DFT results

monoclinic La2SeSPo (Cm); LDA; enthalpy of mixing ΔH_mix from the P-3m1 end members La2S2Po and La2Se2Po: 13.85 meV per atom